DFT results

When Gd6CoTe2 [P-62m] is calculated with PBEsol, the density of states within about 0.2 eV of the Fermi level is 1.236 states/eV per atom, the spin polarisation near the Fermi level is -15.56 % and the largest spin moment on one atom is 6.929 μB.
When ZrNb [Pmm2] (on the lattice of TaNb) is calculated with r²SCAN, the density of states within about 0.2 eV of the Fermi level is 1.501 states/eV per atom.
When La2Pd4As3Sb [P-4m2] is calculated with N12, the density of states within about 0.2 eV of the Fermi level is 0.490 states/eV per atom.
When Nb8Ag [I4/mmm] is calculated with HISS, the density of states within about 0.2 eV of the Fermi level is 0.768 states/eV per atom.
When Sc3BiN [Pm-3m] (on the lattice of Sc3InN) is calculated with r²SCAN, the density of states within about 0.2 eV of the Fermi level is 0.763 states/eV per atom, the shear modulus (Hill average) is 56.95 GPa, the Young's modulus (Hill average) is 147.2 GPa, the elastic constant C11 is 191.7 GPa, the elastic constant C12 is 81.14 GPa and the elastic constant C44 is 58.09 GPa.
When Ni4CuSn2Sb [I4/mmm] is calculated with HISS (remark: doubtful: the k-mesh, or the interpolation on it, may be too coarse), the density of states within about 0.2 eV of the Fermi level is 0.345 states/eV per atom.
We ran HSE03 on TaMnIrNi [Pmmm] and found that its density of states within about 0.2 eV of the Fermi level is 0.424 states/eV per atom, its spin polarisation near the Fermi level is -81.32 % and its largest spin moment on one atom is 3.485 μB.
We ran SCAN on Ge6Si3C [I-4m2] (remark: doubtful) and found that its density of states within about 0.2 eV of the Fermi level is 0.032 states/eV per atom.
We ran HSE06 on Au3Ni4In2 [C2/m] and found that its density of states within about 0.2 eV of the Fermi level is 0.281 states/eV per atom.
We ran optB86b-vdW on BaAg2AlSe4 [I222] and found that its density of states within about 0.2 eV of the Fermi level is 0.341 states/eV per atom.
We ran PBEsol+D3(BJ) on SrAu2Sn2 [P4/nmm] (on the lattice of SrAu2Zn2) (remark: doubtful) and found that its density of states within about 0.2 eV of the Fermi level is 0.375 states/eV per atom.
We ran PBEsol on RuVCoGa [F-43m] and found that its density of states within about 0.2 eV of the Fermi level is 0.900 states/eV per atom, its mean Fermi velocity is 1.818 10⁵ m/s, its spin polarisation near the Fermi level is 79.47 % and its largest spin moment on one atom is 0.668 μB.
When ScNb4Fe5 [P4/mmm] (+2.4% uniaxial strain along [100], other dimensions held) is calculated with vdW-DF2, the density of states within about 0.2 eV of the Fermi level is 0.873 states/eV per atom, the spin polarisation near the Fermi level is 61.16 % and the largest spin moment on one atom is 1.113 μB.
We ran r²SCAN on Ru3Pt [I4/mmm] and found that its density of states within about 0.2 eV of the Fermi level is 0.953 states/eV per atom.
When CrFe3 [P63/mmc] is calculated with PBEsol, the density of states within about 0.2 eV of the Fermi level is 1.196 states/eV per atom, the spin polarisation near the Fermi level is -8.22 % and the largest spin moment on one atom is 0.433 μB.
When Ba2SrRuO6 [R-3] is calculated with PBEsol+SOC, the density of states within about 0.2 eV of the Fermi level is 0.553 states/eV per atom, the largest spin moment on one atom is 1.217 μB and the largest orbital moment on one atom, in size is 0.083 μB.